Computed values

compound & symmetry & system & theory & remark & result \\
\hline
CuFeNb3 & Fmmm & -2.25% biaxial strain in the (001) plane, other dimensions held & r²SCAN & - & density of states within about 0.2 eV of the Fermi level 1.085 states/eV per atom; energy relative to the unstrained cell 18.73 meV/atom; mean in-plane stress, positive in tension -8.456 GPa \\
Ag7Ge & Fm-3m & +1% biaxial strain in the (001) plane & HSE & - & density of states within about 0.2 eV of the Fermi level 0.304 states/eV per atom \\
C2Ge2Sn & Imm2 & - & r²SCAN+rVV10 & - & density of states within about 0.2 eV of the Fermi level 0.177 states/eV per atom \\
Cu3V & Pmmn & - & r²SCAN & - & density of states within about 0.2 eV of the Fermi level 0.496 states/eV per atom; shear modulus (Hill average) 69.23 GPa; Young's modulus (Hill average) 184.1 GPa; energy relative to the Fm-3m structure -5.83 meV/atom; Poisson's ratio (Hill average) 0.330; longitudinal speed of sound in a polycrystal 5.684 km/s \\
AlNb6Pb & Pm-3 & - & mBEEF & - & density of states within about 0.2 eV of the Fermi level 1.336 states/eV per atom \\
OTi2Zr2 & P4/mmm & on the lattice of Hf2Zr2O & SCAN & - & density of states within about 0.2 eV of the Fermi level 0.904 states/eV per atom \\
N5Ti4 & I4/m & - & GGA-PBEsol & - & density of states within about 0.2 eV of the Fermi level 0.222 states/eV per atom \\
Hf2Nb2Ge3 & C2/m & - & SOGGA & - & density of states within about 0.2 eV of the Fermi level 0.394 states/eV per atom \\
SSeTa & - & two-dimensional crystal, on the lattice of MoSSe & DFT-LDA & - & density of states within about 0.2 eV of the Fermi level 0.912 states/eV per atom \\
PtRu2Zr3 & P4/mmm & - & OFR2 & doubtful & density of states within about 0.2 eV of the Fermi level 0.642 states/eV per atom \\
D019 Ti3Sn & P63/mmc & - & TASK & doubtful: the average over energy may be far from the value at the Fermi level itself, and can even change the other way & density of states within about 0.2 eV of the Fermi level 0.950 states/eV per atom \\
LaLi6Sc & P4/mmm & - & WC & - & density of states within about 0.2 eV of the Fermi level 1.207 states/eV per atom \\
β-W-type InNb3 & - & +1.5% uniaxial strain along [110], other dimensions held & r²SCAN & - & density of states within about 0.2 eV of the Fermi level 1.476 states/eV per atom; energy relative to the unstrained cell 1.760 meV/atom; uniaxial stress, positive in tension 2.144 GPa \\
CuPt5 & P-62m & - & optB88-vdW & - & density of states within about 0.2 eV of the Fermi level 1.690 states/eV per atom \\
AuGd3In3Pt2 & P-62m & - & DFT-LDA & - & density of states within about 0.2 eV of the Fermi level 0.619 states/eV per atom; spin polarisation near the Fermi level -9.34 %; largest spin moment on one atom 6.925 μB \\
In4La3Y & P4/mmm & +4.5% uniaxial strain along [100] & r²SCAN & - & density of states within about 0.2 eV of the Fermi level 0.517 states/eV per atom \\
AgAu2Sn4 & R-3m & at 3 GPa & rMS-RPBEl & - & density of states within about 0.2 eV of the Fermi level 0.382 states/eV per atom \\
C3Nb2Ta2Ti2 & C2/m & - & optB88-vdW & - & density of states within about 0.2 eV of the Fermi level 0.591 states/eV per atom \\
CdY2GaO & P4/mmm & - & GGA-PBEsol & - & density of states within about 0.2 eV of the Fermi level 0.454 states/eV per atom; shear modulus (Hill average) 45.97 GPa; Young's modulus (Hill average) 116.6 GPa; elastic constant C11 189.4 GPa; elastic constant C12 44.77 GPa; elastic constant C13 41.32 GPa \\
CoNiZnZr & F222 & -1.5% biaxial strain in the (110) plane & GGA-PBEsol & doubtful: it relaxed to a cell whose proportions differ from the given one's by over 8% & density of states within about 0.2 eV of the Fermi level 0.754 states/eV per atom; mean Fermi velocity 3.353 10⁵ m/s; energy relative to the unstrained cell 0.464 meV/atom; mean in-plane stress, positive in tension -0.440 GPa \\
B2Ru3Y & P6/mmm & - & r²SCAN & - & density of states within about 0.2 eV of the Fermi level 0.601 states/eV per atom \\
Co2Ga3RuSc3 & P-62m & - & r²SCAN & - & density of states within about 0.2 eV of the Fermi level 0.783 states/eV per atom; spin polarisation near the Fermi level -29.58 % \\
CMo2N3Zr2 & Imm2 & +1% uniaxial strain along [010], other dimensions held & SOGGA & - & density of states within about 0.2 eV of the Fermi level 0.444 states/eV per atom \\
HfWZr2C4 & R-3m & - & GGA-PBEsol & - & density of states within about 0.2 eV of the Fermi level 0.236 states/eV per atom \\